Simulation summary

Calculations on Si3H8(ads) → SiH3SiH2(ads) + SiH3(ads) on NiSi2(111) (Si termination, Cl precoverage 8.7 nm⁻²) (1.15 nm² surface supercell) with harmonic transition-state theory on RPBE//rev-vdW-DF2 (remark: the surface itself rearranges; no saddle, and the path may rise further) yield a log10 of the unblocked reaction probability per gas-surface encounter at 300 °C (no blocking by the layer) of -35.6.
Calculations on HfF4 adsorbed on HfN(100) exposing both Hf and N atoms with rev-vdW-DF2 yield a smallest bond length between Hf of the adsorbate and N of the surface of 2.30 Å, a minimum Hf-Hf bond length between adsorbate and surface of 3.12 Å, a smallest bond length between F of the adsorbate and Hf of the surface of 2.13 Å and a longest intra-adsorbate Hf-F bond length of 2.16 Å.
Calculations on a pair made of a hydrogen interstitial defect and lanthanum replacing zirconium in HfZrO4 [Pc] (polar orthorhombic phase, Hf and Zr in alternate (001) planes, charge 0, C1 symmetry, local vibrational mode: the highest of 2, mainly a stretch of O-H) with PBEsol at r2SCAN's lattice yield a harmonic vibrational frequency of 3361 cm-1.
Calculations on an O atom (of a hydroxyl; neighbours In at 2.29 Å (which has 6 O), In at 2.40 Å (6 O), In at 2.44 Å (6 O); H at 0.981 Å; 0.98 Å from the defect) at interstitial H (charge +1; as a hydroxyl; nearest metals In at 2.5 Å, In at 2.7 Å, In at 2.9 Å, In at 3.2 Å and In at 3.3 Å) in In-Ga-O in the amorphous phase (In:Ga at. ratio 3:1) (broadening = 1 eV, energy calibrated to expt. ZnO peak) with r2SCAN with half a core hole (remark: such values missed their lab check; a learned potential made the glass) yield a X-ray absorption onset E_onset at the O K edge (0.25 Mb criterion) of 532.81 eV, an O K-edge absorption centroid position in the 528–548 eV window of 539.37 eV, a X-ray absorption peak energy Ep (O K edge, 1st of 2 peaks) of 535.2 eV and an O K-edge XAS peak position (peak 2 of 2) of 539.6 eV.
With r²SCAN, we obtain for an In atom (with a share of the trapped electrons; neighbours O at 2.18, 2.22, 2.24 and 2.34 Å; nearest metal In at 2.88 Å; 2.0 Å from the defect) at an O vacancy holding one H (charge -1; as H on metal; the missing O was bonded to 3 In and 1 Zn; nearest metals Zn at 1.7 Å, In at 1.9 Å, In at 2.0 Å, In at 2.4 Å and Ga at 3.7 Å) in amorphous mixed oxide of indium, gallium and zinc in the atomic proportions 2:1:1 (remark: such values missed their lab check, which had only other elements; a learned potential made the glass; it may ionize in a larger cell; metals trap two of the electrons, and in HSE06 such forms are almost never as stable as charge +1) a ¹¹⁵In nuclear quadrupole coupling constant (C_Q) of -185 MHz and an asymmetry parameter η of the electric field gradient tensor of 0.45.
Calculations on the reaction O-H* + InCl3 → O-InCl2* + HCl (first ligand exchange) on a-InGaZnO4 surface with an areal OH density of 6.9 × 10¹⁴ cm⁻² (1.16 nm² surface cell) with transition-state theory on rev-vdW-DF2//r2SCAN+rVV10 (remark: r2SCAN+rVV10 missed its lab check on barriers; a lower path may exist; a more strongly bound state lies off this path; one patch of a glass that a learned potential made; the gas binds more strongly elsewhere, from where a barrier would be higher; the products lie above the transition state) yield a log10 surface reaction rate constant (s⁻¹, from the adsorbed state, 100 °C) of -1.9, a log10 surface reaction rate constant (s⁻¹, from the adsorbed state, 200 °C) of 1.4 and a log10 surface reaction rate constant (s⁻¹, from the adsorbed state, 300 °C) of 3.6.
With r²SCAN, we obtain for a pair made of a hydrogen interstitial defect and the phosphorus vacancy in zinc-blende GaP (charge +2, C3v symmetry, local vibrational mode: the 2nd highest of 2, a bend or wag of H across its bond to Ga, 2-fold degenerate) a harmonic vibrational frequency of 543 cm-1 and an ω_harm (64-site cell, 1 k-point) of 550 cm-1.
Calculations on molybdenum at the Σ27 (115)[1-10] symmetric tilt boundary in face-centered cubic copper (Cu substitutional site, 2.6 Å off the boundary plane, 1 solute/1.00 nm²) with r²SCAN (remark: this method missed its lab check) yield a segregation energy relative to a substitutional site in bulk Cu (negative = favorable segregation) of -0.04 eV.